First-principles data

| Compound | Space group | Theory | Shear modulus of elasticity [GPa] | Young's modulus (Y) [GPa] |
|---|---|---|---|---|
| cubic tin telluride Sn3Te4 | Pm-3m, #221 | r2SCAN+rVV10 | 12 | 34 |
| AlMoO4 | Cmmm | r2SCAN+U | 130 | 331 |
| rhombohedral copper manganese titanium sulfide Cu2Mn3TiS8 | R-3m, #166 | r²SCAN | 34 | 90 |
| ottemannite Sn2S3 | - | r2SCAN+rVV10 | 19 | 48 |
| monoclinic BaMo2O3(PO4)(P2O7) | Cc, #9 | r2SCAN+U | 39 | 96 |
| orthorhombic holmium gallium silicide Ho2Ga3Si | Pmm2, #25 | r²SCAN | 68 | 163 |
| orthorhombic intermetallic Ba2PdSn6 | Amm2, #38 | r²SCAN | 24 | 60 |
| Li12RhZn6 | R-3 | r2SCAN+rVV10 | 15 | 38 |
| monoclinic Sr2Mg(BO3)2 | C2/m, #12 | r2SCAN+rVV10 | 56 | 144 |
| Ba3AlSb3 | Cmce | r2SCAN+rVV10 | 18 | 45 |
| Ti3MoGa2 | P-3m1 | r²SCAN | 79 | 201 |
| orthorhombic strontium rhodium antimonide Sr3Rh2Sb2 | Pbcm, #57 | r²SCAN | 32 | 82 |
| Sr3Zn2Ga3 | Cmcm | r²SCAN | 22 | 54 |
| orthorhombic molybdenum cobalt silicide MoCoSi | Pnma, #62 | r²SCAN | 120 | 310 |
| SiSe | Pnma | r2SCAN+rVV10 | 18 | 42 |
| KCdGeAs2 | P-1 | r²SCAN | 16 | 40 |